Computed values

PBE+D3(BJ) run on AlB5N6 (P-6m2), at 2 GPa finished: cell length a = 2.643 Å, lattice parameter c = 18.52 Å, D_calc = 2.448 g/cc, mean nearest-neighbor separation = 1.526 Å, shortest B–X distance (X in the first shell) = 1.526 Å, longest B–X distance (X = first-shell neighbor) = 1.526 Å
PBEsol run on pyrochlore Bi2Sn2O7 (Fd-3m), at 3 GPa finished: cell length a = 10.57 Å, D_calc = 8.637 g/cc, mean nearest-neighbor separation = 2.124 Å, shortest O–X distance (X in the first shell) = 2.063 Å, longest O–X distance (X = first-shell neighbor) = 2.288 Å, relative volume change = -1.701 %